Simulation summary

Q: What does r2SCAN on r2SCAN+rVV10 geometries give for the reaction Ti-O + H2O → Ti-OH + H-O of one molecule with one Ti-O bond in non-crystalline TiSi2O6 (mean value for 3 representative bonds) (remark: barely checked against measurements; a learned potential made the glass; probably about 0.2 eV too low, to judge by coupled cluster on molecules; the search is unsure in glasses with a metal; at some sites the attacked bond doesn't fully break; at some sites a higher saddle may lie on the way)?
A: The transition-state energy (relative to the free gas and the empty glass) is 0.57 eV.